formula	space group	case	theory	remark	result	experimental value
Cu2SnBr6	R-3	at 4 GPa	HSE06+D3	-	lowest optical phonon at the zone centre (negative if imaginary) 33.81 cm⁻¹	-
Ge₄SnC₃	P3m1, No. 156	-	GFN1-xTB (tight binding)	-	computed band gap 0.00 eV	-
Ca₃Se₂Te	P3̄m1, No. 164	-	r2SCAN	-	mean electron effective mass 0.39 m_e	-
Pd₄Au intermetallic	Immm, No. 71	+0.5% biaxial strain parallel to (010)	HSEsol	-	volume 15.0 Å³/atom	-
NbMoAl₁₀ intermetallic	P312, No. 149	-	PET-OMat-S (machine-learned potential)	-	formation energy -0.23 eV/atom	-
Sc2InAlN4	P4mm	-	TASK	-	computed band gap 0.93 eV	-
CdZnSnSe4	I-4	+2% biaxial strain in the (001) plane	HSEsol	-	computed smallest direct gap 1.644 eV	-
Fe₅SiAs	P4/mmm, No. 123	-	PBEsol	-	lowest optical phonon at the zone centre (negative if imaginary) 101.9 cm⁻¹	-
lutetium nickel germanide (LuNi₄Ge)	F4̄3m, No. 216	-	HSE06	-	formation energy -0.28 eV/atom	-
sodium strontium lead iodide (Na₂SrPbI₆)	R3, No. 146	-	MVS	-	hole mass (harmonic mean over directions) 2.022 m_e	-
ScSeCl	F4̄3m, No. 216	-	GW (G0W0 from PBE)	-	onset of strong absorption (10 per μm) 3.380 eV; reflectance at 589 nm 22.10 %; refractive index at 589 nm 2.774; extinction coefficient at 589 nm 0.000; refractive index at 193 nm 1.025; extinction coefficient at 193 nm 1.233	-
YTiIr₂ intermetallic	P4/mmm, No. 123	-	SCAN+rVV10	-	density of states within about 0.2 eV of the Fermi level 0.731 states/eV per atom; mean Fermi velocity 3.292 10⁵ m/s	-
molybdenum diarsenide	C2/m, No. 12	at 10 GPa	PET-OMAD-S (machine-learned potential)	without LO-TO splitting	highest zone-center phonon frequency 336 cm-1	-
indium gallium aluminum antimonide (InGa₂AlSb₄)	P4̄2m, No. 111	+1% biaxial strain parallel to (001)	HSE06	-	volume 30.8 Å³/atom	-
Sr2AsI	R-3m	+1.5% uniaxial strain along [1-100]	GW (G0W0 from r²SCAN)	-	computed band gap 2.68 eV	-
niobium tungsten titanium carbide (Nb₂W₂TiC₅)	P3m1, No. 156	-	r2SCAN	-	density of states within about 0.2 eV of the Fermi level 0.441 states/eV per atom	-
LiCa2AgBr6	R3	on the lattice of LiCa2AgCl6	PBEsol0+SOC	-	computed smallest direct gap 5.555 eV	-
tantalum sulfide (Ta₂S₅)	C2/c, No. 15	-	HLE16	-	mean electron effective mass 0.33 m_e	-
TiRuV2N4	P3m1	-	PET-OMat-S (machine-learned potential)	-	formation energy -0.81 eV/atom	-
germanium phosphide	R3m, No. 160	-	HSE06+D3(BJ)	doubtful: it includes the strain energy of another functional's geometry	formation energy 0.01 eV/atom	GeP (C2/m): formation enthalpy -21 kJ/mol (298.15 K)
cesium rubidium lanthanum iodide (CsRb₂LaI₆)	R3, No. 146	-	GW (G0W0 from HSE06)	-	computed band gap 6.23 eV	-
Y₄Te₃Se₄	C2/m, No. 12	-	r2SCAN	-	formation energy -1.85 eV/atom	-
Ag₃WO₃F₃	R3, No. 146	-	HSE06	-	volume 14.9 Å³/atom	-
titanium dioxide	Pna2₁, No. 33	uniaxial strain ε = -1% along [010]	PBEsol	-	energy relative to the unstrained cell 0.263 meV/atom; uniaxial stress, positive in tension -0.344 GPa	-